DFT results

Calculations on PtNi3 (11-20) (R-3m) (t_film = 3.9 Å) with MACE-MPA-0 (machine-learned potential) yield a surface energy γ of 2.07 J/m².
With r²SCAN, we obtain for Ru substituting for Al in Pt3Al (I4/mcm) (1 in 8) a cell length a of 5.506 Å, a lattice constant c of 7.819 Å, a doped-site bond distance d_avg, averaged over the 12 nearest neighbours of 2.771 Å and a volume change per atom of 0.420 %.
Calculations on a neutral vacancy on the F sublattice (V_F) in NaSnGaF6 (P312) (relative to the pure elements, supercell of 27 atoms) with WC (remark: doubtful: it includes the strain energy of another functional's geometry) yield a formation energy E_f of 5.33 eV.
Calculations on Ta5Nb2Co6 (10-11) (R-3m) (t_film = 4.2 Å) with r²SCAN yield a calculated energy gap of 0.00 eV.
Calculations on GeAsF5 (P1) with r²SCAN+rVV10 yield an enthalpy of formation of -2.21 eV atom⁻¹.
With r²SCAN, we obtain for Ta2CN (11-20) (P-6m2) (t_film = 7.4 Å) a mean nearest-neighbour distance of 2.136 Å, a z_max − z_min of the slab's atomic positions of 5.729 Å and a smallest interatomic separation of 2.020 Å.
With GGA-PBEsol, we obtain for CaRhP (P213) an isotropic Poisson ratio (VRH) of 0.410.
With GGA-PBEsol, we obtain for TiTa2Nb6 (C2/m) a Debye temperature from elastic constants of 263.2 K.